* Pb7SnSe8 [P-1], neutral Se vacancy (site 3 of 4), 32-atom cell, from the pure elements: r2SCAN (remark: doubtful) formation energy 2.51 eV
* triclinic MnBa$_{2}$As$_{2}$O$_{8}$ [P$\bar{1}$, No. 2], neutral V$_{\mathrm{O}}$ defect (site 2 of 4), 26-atom cell, μ$_{i}$ = μ$_{i}$(pure element): vdW-DF-cx (remark: doubtful: it includes the strain energy of another functional's geometry) formation energy 1.89 eV
* orthorhombic ordered Sn$_{0.5}$Ge$_{0.25}$Si$_{0.25}$ [Ama2, No. 40], neutral Ge$_{\mathrm{i}}$ defect, 32-atom cell, μ$_{i}$ = μ$_{i}$(pure element): r2SCAN formation energy 2.07 eV
* SrInBi2 [P4/mmm], neutral Bi vacancy, 32-atom cell, from the pure elements: HSE06 (remark: doubtful: it includes the strain energy of another functional's geometry) formation energy 0.76 eV